DFT results

Calculations on Ba3Zr2O7 (space group I4/mmm) (+1.5% shear strain between [110] and [001]) with optB88-vdW yield a harmonic mean of the directional hole effective masses of 1.369 mₑ, an energy difference ΔE with respect to the unstrained lattice of 0.568 meV atom⁻¹ and a σ_shear of 0.725 GPa.
Calculations on rhombohedral ordered In₀.₇₅Ga₀.₂₅P (space group R3m) (biaxially strained by -1.6% in the (0001) plane) with PBEsol yield an a of 4.015 angstrom, a cell length c of 40.44 angstrom, a crystallographic density D_x of 4.749 g/cm3, a mean nearest-neighbor separation of 2.453 angstrom, a min. P–1NN distance of 2.350 angstrom and a maximum distance from P to its first-shell neighbors of 2.545 angstrom.
With r²SCAN, we obtain for rhombohedral SbTiO₃ (space group R3m) a largest local magnetic moment (spin contribution) of 0.849 Bohr magnetons.
Calculations on tetragonal Sr₂TiCoO₆ (space group P4/mmm) (+1.5% strain applied along the [001] axis) with PBEsol yield an average lateral strain of -0.383 %.